Simulation summary

When NiRh [C2/m] is calculated with r²SCAN, the nearest-neighbour bond length d(Ni–Rh) is 2.55 Å.
When Ba3As2O6 [P-1] is calculated with r²SCAN, the nearest-neighbour bond length d(As–O) is 1.75 Å and the nearest-neighbour bond length d(Ba–O) is 2.57 Å.
When MgAuGa$_3$ [P2$_1$/m, #11] is calculated with r²SCAN, the nearest-neighbour Ga–Ga distance is 2.51 Å, the nearest-neighbour bond length d(Au–Ga) is 2.58 Å and the nearest-neighbour bond length d(Mg–Au) is 2.83 Å.
We ran r²SCAN on YCo$_2$NiB [P4/mmm, #123] and found that its nearest-neighbour bond length d(Co–B) is 1.99 Å, its nearest-neighbour bond length d(Ni–B) is 1.99 Å and its nearest-neighbour bond length d(Y–Co) is 2.81 Å.
When Fe5Rh6Ge [P2/m] is calculated with r²SCAN, the nearest-neighbour bond length d(Fe–Rh) is 2.53 Å and the nearest-neighbour bond length d(Rh–Ge) is 2.53 Å.
When Sr$_3$Pd$_2$O$_5$ [Immm, #71] is calculated with r²SCAN, the nearest-neighbour bond length d(Pd–O) is 2.01 Å and the nearest-neighbour bond length d(Sr–O) is 2.47 Å.
We ran r²SCAN on NiAuZn [Cm, #8] and found that its nearest-neighbour bond length d(Ni–Zn) is 2.56 Å, its nearest-neighbour Ni–Ni distance is 2.58 Å, its nearest-neighbour bond length d(Au–Zn) is 2.59 Å and its nearest-neighbour bond length d(Ni–Au) is 2.62 Å.
When CaNiPdAs$_2$ [I-4m2, #119] is calculated with r²SCAN, the nearest-neighbour bond length d(Ni–As) is 2.45 Å, the nearest-neighbour bond length d(Pd–As) is 2.45 Å and the nearest-neighbour bond length d(Ca–As) is 3.22 Å.
We ran r²SCAN on CaRh$_2$GaGe [P4/nmm, #129] and found that its nearest-neighbour bond length d(Rh–Ge) is 2.43 Å, its nearest-neighbour bond length d(Rh–Ga) is 2.50 Å and its nearest-neighbour bond length d(Ca–Rh) is 3.18 Å.
When Mg$_{30}$CoNbO$_{32}$ [P4/mmm, #123] is calculated with r²SCAN+U, the nearest-neighbour bond length d(Mg–O) is 2.00 Å, the nearest-neighbour bond length d(Nb–O) is 2.11 Å and the nearest-neighbour bond length d(Co–O) is 2.22 Å.
When SbP5O14 [Pnma] is calculated with r²SCAN, the nearest-neighbour bond length d(P–O) is 1.45 Å and the nearest-neighbour bond length d(Sb–O) is 2.19 Å.
When YNiIO$_6$ [P312, #149] is calculated with r²SCAN, the nearest-neighbour bond length d(I–O) is 1.88 Å, the nearest-neighbour bond length d(Ni–O) is 2.04 Å and the nearest-neighbour bond length d(Y–O) is 2.29 Å.